CoAl7(010) slab in #12, 5.7 Å film
functional: PET-OMat-S (machine-learned potential)
surface energy σ: 1.07 J m-2

TiMoSi4(110) slab in #22, 4.1 Å film
functional: DFT-PBE
surface energy σ: 2.09 J m-2

ZrTaC2(110) slab in #123, 4.6 Å film
functional: DFT-PBEsol
surface energy σ: 1.92 J m-2

RuIr(11-20) slab in #187, 8.1 Å film
functional: DFT-PBE
remark: doubtful: it includes the strain energy of another functional's geometry
surface energy σ: 3.25 J m-2